Simulation summary

* Ba6Au3AsP2 [Immm]: DFT (r2SCAN) E_f -1.09 eV/atom
* orthorhombic SmAsTe [Pnma]: DFT (PBEsol) E_f -1.11 eV/atom